Simulation summary

rMS-RPBEl predicts that LaNiAs2 (space group P4/nmm) has an electronic DOS in a window of about ±0.2 eV centered on the Fermi energy of 0.702 states/eV per atom.
LDA predicts that Mn2PdAl3 (space group P4/mmm) (spins ferromagnetic) has an electronic DOS in a window of about ±0.4 eV centered on the Fermi energy of 0.548 states/eV per atom, a spin polarisation near the Fermi level of -44.96 % and a largest atomic spin magnetic moment of 1.965 Bohr magnetons.
PET-OMat-S (machine-learned potential) gives Cs1 Fe1 Mn1 O6 (space group P3̄1m, no. 162) (remark: not the ground state) a G_VRH of 13.26 GPa, a polycrystalline Young's modulus (Hill) of 35.95 GPa, a C11 of 82.71 GPa, a C12 of 53.74 GPa, a C13 of 21.45 GPa and a C33 of 46.82 GPa.
r²SCAN gives Hf1 Mn2 S8 Zr2 (space group C2/m, no. 12) a net spin moment of 0.77 μB/atom.
optPBE-vdW predicts that Co1 Ge2 Hf2 Ni1 Si2 (space group P1, no. 1) (P1 chemical order, 38% hetero-pairs) (remark: doubtful: it includes the strain energy of another functional's geometry) has an E_rel (reference: Pm ordering, 75% unlike pairs) of -5.792 meV per atom.
LDA gives Se4 Te2 V1 W2 (space group P3m1, no. 156) a net spin moment of 0.09 μB/atom.
r²SCAN+rVV10 gives TaV2Ni6Mg3 (space group Cmmm) a ΔHf of -0.10 eV per atom.
HSE06 gives P2 Sc1 Ta1 (space group P4/mmm, no. 123) (in the unit cell of ScZrP₂) an electronic DOS in a window of about ±0.2 eV centered on the Fermi energy of 0.409 states/eV per atom and an average vF of 8.418 10⁵ m/s.
PBEsol predicts that Al8 Ga1 Si1 (space group P1, no. 1) has a mass density of 3.259 g/cm³, a mean nearest-neighbour distance of 2.786 Å, a cell parameter a of 4.900 Å, a b-axis lattice constant of 4.906 Å, a c-axis length of 7.458 Å and an average distance from the Al site to its first coordination shell of 2.878 Å.
PBEsol gives C1 Mg1 Zr3 (space group Pm3̄m, no. 221) an electronic DOS in a window of about ±0.2 eV centered on the Fermi energy of 0.549 states/eV per atom.
PET-MAD-S 1.6 (machine-learned potential) predicts that Cu3 Pb1 Pd4 (space group I4/mmm, no. 139) (remark: without LO-TO splitting) has a highest optical phonon frequency at Γ of 207 cm^-1.
HSE06 predicts that As2 V1 W1 (space group Pmc2₁, no. 26) has an electronic DOS in a window of about ±0.2 eV centered on the Fermi energy of 0.415 states/eV per atom.
HSE06 gives Ta4V2Ge5 (space group Ibam) a mean atomic volume of 15.3 Å^3/atom.
r²SCAN gives Al4 Cu2 Rh1 (space group Cmmm, no. 65) (-2% biaxial strain parallel to (001)) (remark: doubtful) an E_strain of 10.75 meV per atom.
PET-OMat-S (machine-learned potential) predicts that As4 Ga1 In3 (space group I4/mmm, no. 139) (+0.8% biaxial strain parallel to (001)) has an E_strain of 1.118 meV per atom and a mean in-plane stress (negative in compression) of 0.968 GPa.
r²SCAN+D3(BJ) predicts that TiMo2S8 (space group P-3m1) (on the lattice of ZrMo2S8) has an orientationally averaged effective hole mass (harmonic average) of 0.844 m_e.
PET-OMat-S (machine-learned potential) gives Ge1 Si1 Ta1 V2 W1 (space group Pm, no. 6) a bulk modulus B0 of 199 GPa.
SevenNet-l3i5 (machine-learned potential) predicts that B6 Sc1 Ti2 (space group P6/mmm, no. 191) (remark: without LO-TO splitting) has a highest optical phonon frequency at Γ of 854 cm^-1.
r²SCAN gives Lu4FeMg3 (space group P4/mmm) a mass density of 7.332 g/cm³, a mean nearest-neighbour distance of 3.101 Å, a cell parameter a of 3.318 Å, a c-axis length of 17.05 Å and a ⟨dNN⟩ (Mg site, 14-fold coordination) of 3.460 Å.
r²SCAN predicts that Br4 Cs2 Pb1 (space group C2/m, no. 12) (remark: doubtful) has an orientationally averaged effective hole mass (harmonic average) of 1.925 m_e.
PBEsol gives As1 B2 K1 O6 (space group R3̄, no. 148) a ΔHf of -2.02 eV per atom.
r²SCAN predicts that Br4 I1 Tl5 (space group C2/m, no. 12) has a minimum distance from Tl to its nearest neighbors of 3.311 Å and a maximum first-shell Tl–neighbour separation r_max of 3.501 Å.
r²SCAN gives Mg5 Sc3 (space group Cmmm, no. 65) a ΔHf of -0.05 eV per atom.
rVV10 predicts that C₁₆H₁₁BrO (space group P1, no. 1) has an orientationally averaged effective hole mass (harmonic average) of 2.474 m_e.
PBEsol+SOC predicts that Co2 Si2 Y1 (space group Fmmm, no. 69) (in the unit cell of UCo₂Si₂) has a calculated bandgap energy of 0.00 eV.
PET-OMat-S (machine-learned potential) predicts that Cd3BeS2Te2 (space group Pm) (+0.75% biaxial strain in the (001) plane) has an E_strain of 0.788 meV per atom and a mean in-plane stress (negative in compression) of 0.610 GPa.
PET-OMAD-S (machine-learned potential) gives Cu4 Mg1 Nb1 (space group F4̄3m, no. 216) a ΔHf of 0.05 eV per atom.
r²SCAN+D3(BJ) gives S7 Ta1 Te1 W3 (space group P3m1, no. 156) (uniaxially strained by +1.5% along [112̄0]) an average transverse strain of -0.286 %.
HSE06 gives Hf1 Rb4 Se4 (space group I4̄2m, no. 121) (+2.25% biaxial strain parallel to (001)) a calculated bandgap energy of 2.90 eV.
HSE06 gives Ag1 Rh5 (space group Cmmm, no. 65) a mean atomic volume of 14.1 Å^3/atom.
PBEsol gives Al3 B1 Ga1 P5 (space group R3m, no. 160) (+1% biaxial strain parallel to (101̄0)) a conduction-band effective mass of 0.21 m_e.
PBEsol predicts that Ag3 F7 Ge1 (space group R3m, no. 160) (uniaxially strained by -3% along [112̄0]) has a c-axis length of 9.931 Å, a mass density of 6.202 g/cm³, a mean nearest-neighbour distance of 2.046 Å, a minimum distance from Ag to its nearest neighbors of 2.368 Å, a maximum first-shell Ag–neighbour separation r_max of 2.717 Å and an average transverse strain of 1.359 %.